First-principles data

| Crystal | Symmetry | Functional | Result |
|---|---|---|---|
| Sr2CaPt4Ga3 | P-4m2, No. 115 | DFT (r2SCAN) | unscreened plasma energy of free electrons 3.92 eV; least unscreened plasma energy over polarisations 3.48 eV; lowest plasmon 12.40 eV; plasmonic quality −ε1/ε2 at 633 nm 0.51; sunlight absorbed by an opaque piece 41 %; daylight through a 10 nm film 41 % |
| TiMnPd2 | I4/mmm, No. 139 | DFT (r2SCAN) | magnetic moment 0.00 μB per atom |
| Sr2AgAu3 | Cm, No. 8 | DFT (r2SCAN) | elastic constant (C44) 21.6 GPa; elastic constant (C55) 25.1 GPa; elastic constant (C66) 20.5 GPa; elastic constant (C15) 10.8 GPa; elastic constant (C25) 19.2 GPa; elastic constant (C35) 6.4 GPa |
| Sr2MnTeO6 | P21/c, No. 14 | r²SCAN+U | magnetic moment 0.00 μB per atom |